Calculated properties

At the PBEsol+DMFT level, trigonal MoReSn₂S₈ in P3m1, no. 156 shows a largest long-lived d-shell local moment in the paramagnetic state of 0.064 μ_B, a largest instantaneous d-shell magnetic moment of 1.760 μ_B and an effective mass enhancement of 1.025.
According to DFT (PBEsol), tetragonal GaIrLa₂Sb in P4/mmm, no. 123 (on the lattice of La2CoGaSb) has a computed bandgap of 0.00 eV.